Simulation summary

| compound | symmetry | case | functional | volume [Å³ per atom] |
|---|---|---|---|---|
| CSiSn | Imm2 | - | r²SCAN+SOC | 17 |
| Ge2Rh3 | P-3m1 | - | HSE06 hybrid DFT | 15 |
| BaSiSe3 | C2/m | - | r2SCAN meta-GGA | 29 |
| AsO4Ru | I41md | - | HSE06 hybrid DFT | 10 |
| AuClO2Sr2 | R-3m | - | vdW-DF2 | 24 |
| Nb2InC (niobium indium carbide) | R3m | - | DFT (PBEsol) | 15 |
| Be4HgS5 | I-4m2 | - | DFT (PBEsol) | 16 |
| AlCSc3 | P63/mmc | - | HSE06 hybrid DFT | 19 |
| WFeCoSi | F-43m | - | DFT (PBEsol) | 12 |
| CrTa4W | P4/mmm | - | r²SCAN+rVV10 | 16 |
| Al2Ca2Se5 | P-3m1 | - | r²SCAN+D3(BJ) | 26 |
| HfPd5Zn | P4/mmm | - | SG4 | 16 |
| GeTi | P21/m | - | r2SCAN meta-GGA | 16 |
| SrLaAu2P2 | P-3m1 | -1.2% uniaxial strain along [11-20] | r²SCAN+rVV10+SOC | 22 |
| LiNaO | F-43m | - | DFT-LDA | 11 |
| BaBrPb3SbSe2 | Immm | - | DFT (PBEsol) | 32 |
| ZrPtPdZn | I-4m2 | - | BLYP | 17 |
| AlCuGaZr | Pmmm | - | DFT-LDA | 15 |
| Al2BGaN4 | I-4 | at 4 gigapascals | r²SCAN+D3(BJ) | 9 |
| BaCuSn | P-6m2 | - | DFT (PBEsol) | 29 |
| HfPt2S6 | R-3 | - | HSE06+D3(BJ) | 19 |
| B6MoTi2 | P6/mmm | - | DFT-LDA | 8 |
| MoTa3W2 | P2/m | - | EAM (force field) | 17 |
| BC2GaK2 | C2/m | - | HSE06 hybrid DFT | 15 |